Crystal; Symmetry; System; Theory; Remark; Result
Cu₂YCa₂; P4/mbm, #127; -; HSE12s; -; DOS within ~0.4 eV of EF 0.612 states/eV per atom
ZnAgSr₂; P4/mmm, #123; neutral interstitial Ag (Agᵢ), cell size N_atoms = 32; HSE06; -; DOS within ~0.4 eV of EF 0.609 states/eV per atom
Al₂GaFe₅; I4/mmm, #139; -; HSE12s; -; "DOS within ~0.4 eV of EF 0.174 states/eV per atom; near-EF spin polarization 22.53 %; maximum spin magnetic moment on a single atom 2.901 Bohr magnetons"
Ir₃V; Pm3̄m, #221; -; SG4; -; DOS within ~0.4 eV of EF 0.684 states/eV per atom
VLiRb₂Br₆; P3̄m1, #164; neutral interstitial Li (Liᵢ), cell size N_atoms = 30; PBEsol; -; "DOS within ~0.4 eV of EF 0.372 states/eV per atom; near-EF spin polarization 100 %; total magnetic moment per cell 7 Bohr magnetons; maximum spin magnetic moment on a single atom 2.116 Bohr magnetons"
La4Ge3; I-43d; neutral La vacancy, 28-atom cell; M11-L; doubtful; DOS within ~0.4 eV of EF 0.753 states/eV per atom
SnWS₂Te₂; Cm, #8; Sb substitutional on Te (Sb_Te) (9-fold site), 1 of 12 replaced; r²SCAN+rVV10; -; DOS within ~0.4 eV of EF 0.341 states/eV per atom
Zr₂Hf₆C₄N; C2/m, #12; -; HISS; doubtful: the average over energy may be far from the value at the Fermi level itself, and can even change the other way; DOS within ~0.4 eV of EF 0.256 states/eV per atom
ZnCuRhLa; R3m, #160; -; r2SCAN; -; DOS within ~0.4 eV of EF 0.467 states/eV per atom
Fe₁₃Ge₃; Pm3̄m, #221; Cr substitutional on Fe (Cr_Fe) (site 2 of 4), 1 of 26 replaced; r2SCAN; doubtful; "DOS within ~0.4 eV of EF 0.709 states/eV per atom; near-EF spin polarization -48.28 %; total magnetic moment per cell 60.05 Bohr magnetons; maximum spin magnetic moment on a single atom 2.854 Bohr magnetons"
Sn₃Zr₅; P6₃/mcm, #193; Sb substitutional on Sn (Sb_Sn), 1 of 12 replaced; r²SCAN+SOC; -; DOS within ~0.4 eV of EF 0.604 states/eV per atom
Hf2ZrTi3N6; Cm; Bi substituting for Ti (site 3 of 3), 11.1% Bi; HSE12s; doubtful: the cells may differ in a second way, such as a distortion that only some of them made, so their differences needn't come from the stated change; DOS within ~0.4 eV of EF 0.215 states/eV per atom
HfTiSi; P31m; neutral Hf vacancy, 27-atom cell; optB88-vdW; -; DOS within ~0.4 eV of EF 0.803 states/eV per atom
Zr₃Se₂Te₄; P3̄m1, #164; -; HSE06+D3(BJ); -; DOS within ~0.4 eV of EF 0.176 states/eV per atom
PdTeI; P4₂/mmc, #131; Cu substitutional on Pd (Cu_Pd), 1 of 8 replaced; r²SCAN+rVV10; -; DOS within ~0.4 eV of EF 0.440 states/eV per atom
CuMgP; P6₃/mmc, #194; -; r²SCAN+D3(BJ); -; DOS within ~0.4 eV of EF 0.085 states/eV per atom